DFT results

Mo2S3Se, 2D slab, both in-plane lattice constants changed by +2% by DFT (PBE) => mean electron mass 0.44 electron masses
SbGa3N2AsP (space group #8) by DFT (PBE) => energy of formation 0.06 eV per atom
TaNbP2 (space group P3m1) by DFT (PBE) => energy of formation -0.16 eV per atom
Ba10InAl10Pb (space group Pmm2) by DFT (r2SCAN) => volume 33.0 Å³ per atom
beta-Si3N4 (space group P63/m), +1% biaxial strain in the (0001) plane by HSE06@PBE => theoretical band gap 5.93 eV [experiment: unstrained Si3N4 (amorphous): band gap 5.0 eV (stoichiometric)]
Ta2Nb2V2C5N (space group #6), (001)-plane biaxial strain: +2% by DFT (PBEsol) => density of states within about 0.4 eV of the Fermi level 0.444 states/eV per atom, energy relative to the unstrained cell 8.853 meV/atom, mean in-plane stress, positive in tension 6.752 GPa
rock-salt calcium monosulfide (space group #225), +2% axial strain along [001] at fixed cross-section by DFT (PBE) => static permittivity 12.8 [experiment: unstrained CaS (Fm-3m): static permittivity 9.3]
elemental bismuth (space group #129) by PBE+D3(BJ) => density of states within about 0.4 eV of the Fermi level 0.571 states/eV per atom